First-principles data

formula; space group; system; theory; remark; result
diamond cubic Si; Fd-3m; Zn on Si's site next to interstitial Co, charge -1, spin 1, about C3v symmetry, nucleus: Co with 1 Zn at 2.40 Å and 9 Si at 2.48 to 2.78 Å, part of the defect and with the most spin; HSE06; not checked against measurements; "quadrupole coupling eQVzz/h of ⁵⁹Co 7.92 MHz; field-gradient asymmetry η 0.00"
hafnon (HfSiO₄); -; N–F defect pair (NO–FO), charge +1, spin 1/2, about Cs symmetry, nucleus: O with 1 Si at 1.63 Å and 2 Hf at 2.10 to 2.32 Å, 2.96 Å from the atom with the most spin, mean of 2 alike; DD-PBE0 on HSE06 geometries; -; "isotropic ¹⁷O hyperfine coupling a -4.00 MHz; axial ¹⁷O hyperfine coupling b (A∥ = a + 2b) -2.11 MHz; quadrupole coupling eQVzz/h of ¹⁷O -2.98 MHz; net spin on the atom (in its Voronoi cell) 0.012 electrons"